Computed values

With r2SCAN, we obtain for Ga$_{3}$Mg (space group Pmm2, #25) a width of hyperbolic range of 0.00 eV and a mean interband ε2 from 800 to 2500 nm of 79.
Calculations on In$_{2}$AuPtSr (space group P4/nmm, #129) with r2SCAN yield a width of hyperbolic range of 0.00 eV and a mean interband ε2 from 800 to 2500 nm of 39.
With r2SCAN, we obtain for Sn$_{2}$In$_{3}$Sr$_{2}$ (space group C2/m, #12) a width of hyperbolic range of 0.00 eV and a mean interband ε2 from 800 to 2500 nm of 43.
Calculations on Ni$_{2}$Ge (space group P2$_{1}$/m, #11) with r2SCAN yield a width of hyperbolic range of 0.00 eV and a mean interband ε2 from 800 to 2500 nm of 47.